First-principles data

Task: estimate the HSE06 result for F1 N4 Si1 Y3 (space group I4/mcm).
Answer: calculated minimum direct band gap 3.08 eV and calculated band gap in the presence of spin-orbit coupling 3.01 eV

Task: estimate the HSE06+D3 result for Mo2 O9 S1 (space group P-1).
Answer: calculated minimum direct band gap 2.66 eV, calculated band gap in the presence of spin-orbit coupling 2.64 eV, theoretical density 4.01 g/cc and energy relative to competing phases 61 meV atom⁻¹